Simulation summary

DFT (LDA) gives Mg3ZnTe4 [Cm] a directional harmonic mean hole mass ⟨1/m$_{h}$*⟩⁻¹ of 0.364 m_e.

rev-vdW-DF2 predicts that In$_{2}$S$_{5}$ [C2/m] (remark: doubtful) has a directional harmonic mean hole mass ⟨1/m$_{h}$*⟩⁻¹ of 1.255 m_e.

DFT-PBEsol predicts that ordered CsK$_{0.5}$Rb$_{0.5}$HgTe [P4$_{2}$22] has a directional harmonic mean hole mass ⟨1/m$_{h}$*⟩⁻¹ of 0.650 m_e and a mixing enthalpy with respect to P4222 CsRbHgTe and P4222 CsKHgTe of 6.988 meV atom⁻¹.

BEEF-vdW gives NiSiO$_{3}$ [C2/c] a directional harmonic mean hole mass ⟨1/m$_{h}$*⟩⁻¹ of 2.322 m_e and a largest single-site spin moment (m$_{max}$) of 1.634 Bohr magnetons.

DFT-PBEsol predicts that PdLiKCl$_{6}$ [P312] has a directional harmonic mean hole mass ⟨1/m$_{h}$*⟩⁻¹ of 4.186 m_e, a Hill-averaged shear modulus G$_{H}$ of 6.72 GPa, a Young's modulus E in the Hill approximation of 17.57 GPa, a second-order elastic constant C$_{11}$ of 28.44 GPa and a second-order elastic constant C$_{12}$ of 11.53 GPa.

MS-B86bl predicts that Mn2NiO8 [P-3] has a directional harmonic mean hole mass ⟨1/m$_{h}$*⟩⁻¹ of 1.526 m_e and a largest single-site spin moment (m$_{max}$) of 1.417 Bohr magnetons.

MS0 predicts that WMoZrO$_{8}$ [Cc] (remark: doubtful) has a directional harmonic mean hole mass ⟨1/m$_{h}$*⟩⁻¹ of 2.209 m_e.

mTASK predicts that TaCsAs$_{2}$O$_{8}$ [C2/m] (remark: doubtful) has a directional harmonic mean hole mass ⟨1/m$_{h}$*⟩⁻¹ of 5.377 m_e.

EV93 predicts that In$_{2}$MgPo$_{4}$ [I$\bar{4}$2m] has a directional harmonic mean hole mass ⟨1/m$_{h}$*⟩⁻¹ of 0.125 m_e.

rev-vdW-DF2 predicts that In$_{2}$SrI$_{4}$ [C2/m] (remark: doubtful) has a directional harmonic mean hole mass ⟨1/m$_{h}$*⟩⁻¹ of 1.723 m_e.

SCAN predicts that Mg6SSe5 [C2/m] has a directional harmonic mean hole mass ⟨1/m$_{h}$*⟩⁻¹ of 0.424 m_e.

AM05 predicts that BeLi$_{2}$GeSe$_{4}$ [I$\bar{4}$] has a directional harmonic mean hole mass ⟨1/m$_{h}$*⟩⁻¹ of 0.459 m_e.

DFT-r2SCAN gives a 2D sheet of Sn$_{3}$MgO$_{4}$ [C2/m] (layer count 2) a directional harmonic mean hole mass ⟨1/m$_{h}$*⟩⁻¹ of 1.072 m_e.

rVV10 gives a sheet of ZrSn2S4Se2 [C2/m] (1 layer) a directional harmonic mean hole mass ⟨1/m$_{h}$*⟩⁻¹ of 0.453 m_e.

r2SCAN+D3(BJ) predicts that ordered GaP$_{0.4}$As$_{0.6}$ [Imm2] has a directional harmonic mean hole mass ⟨1/m$_{h}$*⟩⁻¹ of 0.185 m_e.

DFT-PBEsol gives Cs$_{2}$SiH$_{6}$ [Fm$\bar{3}$m] a directional harmonic mean hole mass ⟨1/m$_{h}$*⟩⁻¹ of 1.785 m_e, a Hill-averaged shear modulus G$_{H}$ of 9.41 GPa, a Young's modulus E in the Hill approximation of 24.15 GPa, a second-order elastic constant C$_{11}$ of 30.29 GPa and a second-order elastic constant C$_{12}$ of 12.77 GPa.

rVV10 gives ordered Hf$_{0.75}$Ti$_{0.25}$SSe [Pm] (remark: doubtful: the gap is so narrow that the bands may be inverted) a directional harmonic mean hole mass ⟨1/m$_{h}$*⟩⁻¹ of 0.758 m_e.

MS2 predicts that Sn$_{2}$Mg$_{2}$GeO$_{8}$ [C2] (remark: doubtful) has a directional harmonic mean hole mass ⟨1/m$_{h}$*⟩⁻¹ of 2.683 m_e.

AM05 predicts that Rb3K2AgSb2 [R-3m] (remark: doubtful) has a directional harmonic mean hole mass ⟨1/m$_{h}$*⟩⁻¹ of 0.960 m_e.

DFT-PBEsol gives CaMg2CdTeSe3 [Immm] a directional harmonic mean hole mass ⟨1/m$_{h}$*⟩⁻¹ of 0.459 m_e, a Hill-averaged shear modulus G$_{H}$ of 32.04 GPa, a Young's modulus E in the Hill approximation of 81.05 GPa, a highest Γ-point phonon frequency of the simulation cell of 260.6 cm-1, a Voigt-Reuss-Hill Poisson ratio ν$_{VRH}$ of 0.265 and an isotropic aggregate V$_{P}$ of 4.507 km/s.

PBEsol+D3 gives ordered Ba$_{0.2}$Ca$_{0.8}$Te [C2/m] a directional harmonic mean hole mass ⟨1/m$_{h}$*⟩⁻¹ of 0.320 m_e.

DFT-PBEsol gives ordered AlGaSe$_{2}$Te$_{0.5}$S$_{0.5}$ [P1] (remark: doubtful) a directional harmonic mean hole mass ⟨1/m$_{h}$*⟩⁻¹ of 1.528 m_e.

WC predicts that Mg4SnGeO8 [Cm] (remark: doubtful) has a directional harmonic mean hole mass ⟨1/m$_{h}$*⟩⁻¹ of 1.978 m_e.

r2SCAN+rVV10 gives SnFr$_{2}$I$_{4}$ [I4/mmm] a directional harmonic mean hole mass ⟨1/m$_{h}$*⟩⁻¹ of 0.150 m_e.